Calculated properties

r²SCAN ΔSCF on r²SCAN+rVV10 geometries run on clean (10-10) surface of AlN, surface Al atom (bonded to 3 N, and to N of the adsorbate; level with the adsorbate-free surface's top heavy atom; one of 2 alike) beside reacted SiH(NMe2)3 (split into C4H13N2Si (on Al and N) and C2H6N (on Al)), areal coverage of 1.08 per square nanometer (remark: its lab check passed, but had no case like this; other products may be lower) finished: XPS chemical shift of Al 2p3/2 from the substrate component = 0.11 eV, initial-state contribution to the substrate-referenced aluminum 2p3/2 binding-energy shift = 0.00 eV, Al 2p3/2 final-state shift vs. the substrate line = 0.11 eV
PBEsol ΔSCF on r²SCAN+rVV10 geometries run on amorphous Al2O3 surface at a coverage of 7.2 OH per nm², surface Al atom (bonded to 5 O, and to O of the adsorbate; 1.9 Å below the adsorbate-free surface's top heavy atom) beside intact adsorbed acetone, areal coverage of 0.90 per square nanometer (remark: one small patch, and a learned potential made the glass; the surface is metastable, as it has a lower form) finished: XPS chemical shift of Al 2p3/2 from the substrate component = 0.65 eV
RPBE ΔSCF on r²SCAN+rVV10 geometries run on clean (110) surface of NiAl, Al atom (bonded to 2 C, and to 2 Ni of the surface) of intact adsorbed AlHMe2, areal coverage of 1.08 per square nanometer (remark: not checked against measurements; partly dissociated, with a bond stretched by over 18%) finished: core-level Al 2p3/2 binding-energy shift (relative to Al bonded to H and 2 C in gaseous AlHMe2, after adding the adsorbate-free surface's work function) = -2.83 eV
r²SCAN ΔSCF on r²SCAN+rVV10 geometries run on amorphous InGaZnO4 with 6.9 OH per nm², Al atom (bonded to O and 2 C, and to O of the surface) of intact adsorbed AlMe2(OiPr), coverage 0.86 per nm² (remark: not checked against measurements; one small patch, and a learned potential made the glass; the surface is metastable, as it has a lower form; a bond of the surface opens) finished: ΔBE(Al 2p3/2) vs. Al bonded to O and 2 C in AlMe2(OiPr) gas = -1.76 eV, initial-state part of the Al 2p3/2 shift (relative to Al bonded to O and 2 C in gaseous AlMe2(OiPr)) = -0.62 eV, final-state (screening) part of the Al 2p3/2 shift (relative to Al bonded to O and 2 C in gaseous AlMe2(OiPr)) = -1.14 eV
r²SCAN ΔSCF on r²SCAN+rVV10 geometries run on clean (110) surface of RuAl, surface Al atom (bonded to 6 Ru and 3 Al, and to C and Mo of the adsorbate; 0.1 Å below the adsorbate-free surface's top heavy atom) beside reacted Mo(CO)6 (split into C5MoO5 (on Al and Ru) and CO (on Al and Ru)), areal coverage of 1.00 per square nanometer (remark: its lab check passed, but had no case like this; other products may be lower) finished: XPS chemical shift of Al 2p3/2 from the substrate component = 0.71 eV, initial-state contribution to the substrate-referenced aluminum 2p3/2 binding-energy shift = 0.73 eV, Al 2p3/2 final-state shift vs. the substrate line = -0.02 eV
PBEsol ΔSCF on r²SCAN+rVV10 geometries run on bare (0001) β-Si3N4, Al atom (bonded to 3 C, and to N of the surface) of intact adsorbed AlMe3, areal coverage of 0.67 per square nanometer (remark: not checked against measurements; the surface is metastable, as it has a lower form; at best metastable, as a reacted form is lower) finished: Al 2p3/2 binding energy shift relative to Al bonded to 3 C in gas-phase trimethylaluminum = 1.47 eV
RPBE ΔSCF on r²SCAN+rVV10 geometries run on (0001) face of ruthenium with 25% of its hcp hollows filled by oxygen in a 2×2 superstructure, Al atom (bonded to 2 C, and to O and Ru of the surface) of intact adsorbed AlMe3, areal coverage of 0.99 per square nanometer (remark: not checked against measurements; partly dissociated, with a bond stretched by over 18%; at best metastable, as a reacted form is lower) finished: core-level Al 2p3/2 binding-energy shift (relative to Al bonded to 3 C in gaseous AlMe3, after adding the adsorbate-free surface's work function) = -0.85 eV
HSE06 ΔSCF on r²SCAN+rVV10 geometries run on bare Si(100), with buckled dimers (p(2×2)), Al atom (in C4H10Al; bonded to 2 C, and to 2 Si of the surface) of reacted AlEt3 (split into C4H10Al (on Si) and C2H5 (on Si)), coverage 0.85 per nm² (remark: not checked against measurements; other products may be lower) finished: Al 2p3/2 binding energy shift with respect to Al bound to 3 C in gas-phase triethylaluminum = -1.77 eV
HSE06 ΔSCF on r²SCAN+rVV10 geometries run on trimethylsilylated α-cristobalite SiO2(101) (2.4 OSiMe3/nm², 2.4 OH/nm²), Al atom (bonded to 3 Cl, and to O of the surface) of intact adsorbed AlCl3, areal coverage of 0.61 per square nanometer (remark: not checked against measurements; one of several forms of this termination) finished: Al 2p3/2 core-level shift with respect to Al bound to 3 Cl atoms in gaseous AlCl3 = -2.36 eV